Computed values

The mean line of the regular Hf atoms 3 to 5.5 Å from the metal in the monoclinic HfO2(010) in a stack of monoclinic HfO2(010) between TiN(001) electrodes with 7.5 more O per nm² was studied in r2SCAN ΔSCF (remark: one small model of the interface; the oxide's binding energies are probably too high), where its difference of the Hf 4f binding energy from that of gaseous HfF4 (the solid's counted from the Fermi level, and the gas's from the vacuum level) equals -8.72 eV.